Computed values

## monoclinic BaBi$_2$B$_4$O$_{10}$ in P2$_1$/c, K substituting for Ba (KBa)
r2SCAN with HSE06 band edges results
remark: further charges may be stable
zero phonon line (electron capture at charge 0): 3.89 eV
relaxation energy (electron capture at charge 0): 1.15 eV
mean phonon energy (electron capture at charge 0): 86 meV
lower bound on the Huang Rhys factor (electron capture at charge 0): 13.4
classical barrier to nonradiative capture (electron capture at charge 0): 1.64 eV
emission peak if radiative (electron capture at charge 0): 2.75 eV

## tetragonal KIO$_4$ in I4$_1$/a, F substituting for O (FO)
r2SCAN with HSE06 band edges results
zero phonon line (hole capture at charge 0): 2.38 eV
relaxation energy (hole capture at charge 0): 1.67 eV
mean phonon energy (hole capture at charge 0): 32 meV
lower bound on the Huang Rhys factor (hole capture at charge 0): 52.3
classical barrier to nonradiative capture (hole capture at charge 0): 0.08 eV